Simulation summary

ordered AgIn0.5Ga0.5S2 in I-4, tetragonal / strained cells' stresses (r²SCAN) / longitudinal elastic constant c_l (input to AMSET) 86 GPa
Cu2CdGeTeS3 in Cm, monoclinic / strained cells' stresses (r²SCAN+rVV10) / longitudinal elastic constant c_l (input to AMSET) 107 GPa
Cd3BeTe4 in P-43m / strained cells' stresses (r²SCAN+rVV10) / longitudinal elastic constant c_l (input to AMSET) 70 GPa
Cu2MgSiTeSe3 in Cm / strained cells' stresses (r²SCAN) / longitudinal elastic constant c_l (input to AMSET) 95 GPa
Bi2In4Se9 in P-3c1, trigonal / strained cells' stresses (r²SCAN) / longitudinal elastic constant c_l (input to AMSET) 88 GPa
KTiPSe5 in C2/m, monoclinic / strained cells' stresses (r²SCAN+rVV10) / longitudinal elastic constant c_l (input to AMSET) 30 GPa
AgZn2InTe4 in I-4, temperature: 600, bands: hse06, carriers: electrons, doping: 19 / strained cells' stresses (r²SCAN+rVV10) / longitudinal elastic constant c_l (input to AMSET) 74 GPa
Sr4BiNTe in P4/nmm, tetragonal, temperature: 600, carriers: holes, doping: 19 / strained cells' stresses (r²SCAN+rVV10) / longitudinal elastic constant c_l (input to AMSET) 73 GPa
magnesium hydroxide fluoride in Pnma, orthorhombic / strained cells' stresses (r²SCAN+rVV10) / longitudinal elastic constant c_l (input to AMSET) 153 GPa
Cs2PtS2 in Immm, orthorhombic / strained cells' stresses (r²SCAN+rVV10) / longitudinal elastic constant c_l (input to AMSET) 65 GPa
Bi4SnTe7 in P-3m1 / strained cells' stresses (r²SCAN+rVV10) / longitudinal elastic constant c_l (input to AMSET) 58 GPa
Cu2Cd3(PO4)4 in P1 / strained cells' stresses (r²SCAN+U) / longitudinal elastic constant c_l (input to AMSET) 88 GPa
ZrSnSe4 in Imm2, orthorhombic / strained cells' stresses (r²SCAN+rVV10) / longitudinal elastic constant c_l (input to AMSET) 49 GPa
Ca5Bi6O8Cl12 in Immm, orthorhombic / strained cells' stresses (r²SCAN+rVV10) / longitudinal elastic constant c_l (input to AMSET) 78 GPa
CuCd2GaTe4 in I-4, tetragonal, temperature: 300, bands: hse06, carriers: holes, doping: 19 / strained cells' stresses (r²SCAN+rVV10) / longitudinal elastic constant c_l (input to AMSET) 75 GPa
half-Heusler ScRhTe / strained cells' stresses (r²SCAN) / longitudinal elastic constant c_l (input to AMSET) 190 GPa